Calculated properties

reaction of HF(aq) with the low-k SiOCH model cluster SiF3-CH3 that cleaves the Si–C bond, 1 further explicit water, etchant at 1 mol/L, associative path | r2SCAN-D4/SMD//B3LYP-D4 (remark: this method missed its lab check; in ωB97M-V/SMD it lies below a neighboring minimum, so is no barrier from that side) | Gibbs free energy difference ΔG at 25 °C of transition state 1 (Si-F formation accompanied by H transfer) with respect to the sum of the isolated reactants: 42.1 kJ/mol
surface decomposition of RuH2* to RuH* + H* on the Al termination of RuAl(100) | rev-vdW-DF2 (remark: this method missed its lab check) | ETS − EIS, with the adsorbed reactant as initial state: 1.10 eV
cubic BN, point defect Al_B, neutral point defects, number density 1·10²⁰ cm⁻³ | PBEsol (partly with r2SCAN force constants) + T-matrix and Boltzmann transport (remark: the same calculation in r2SCAN missed its lab check) | mean phonon-defect scattering rate τ⁻¹ at a frequency of 3 THz: 0.11 ns⁻¹ | mean phonon-defect scattering rate τ⁻¹ at a frequency of 4 THz: 0.38 ns⁻¹ | mean phonon-defect scattering rate τ⁻¹ at a frequency of 6 THz: 3.0 ns⁻¹ | mean phonon-defect scattering rate τ⁻¹ at a frequency of 8 THz: 23 ns⁻¹ | mean phonon-defect scattering rate τ⁻¹ at a frequency of 12 THz: 200 ns⁻¹ | mean phonon-defect scattering rate τ⁻¹ at a frequency of 16 THz: 100 ns⁻¹
reaction Ru(Me-amd)2(CO)2(g) + SiH3CH3(g) → RuSi(s) + 2 CH3NCCH2(g) + 2 HCN(g) + 2 CO(g) + 4 H2(g) + CH4(g), Me-amd: N,N'-dimethylacetamidinate | ωB97M(2) with measured sublimation enthalpies and rev-vdW-DF2's formation energy of the solid (remark: the same calculation in ωB97M-V missed its lab check) | 298 K reaction enthalpy: 5.96 eV